Calculated properties

[DFT-r2SCAN] scheelite lutetium niobate (I4_1/a): V/N = 12 Å3/atom
[MACE-MPA-0 (machine-learned potential)] Rh1 Sn1 Te1 (P2_1/c), +1.5% biaxial strain in the (010) plane: V/N = 23 Å3/atom
[DFT-HSE06] Hg3 S1 Te2 (C2), C2 order with 48% unlike pairs: V/N = 33 Å3/atom
[rVV10] CuOI (Pna21): V/N = 25 Å3/atom